Simulation summary

According to r2SCAN meta-GGA, the (0001) surface of ScTiSbO6 (P-31c) (ending in half a plane of Sc over 3 O) has an isotropic surface stress f (tensile positive) of -5.8 N/m.
At the HSE06 hybrid DFT level, Cu₂GaAlTe₄ (101) (I4̄2m) (Te termination above Cu, Te and Al, from the bulk band edges) shows an electron affinity χ of 4.48 eV.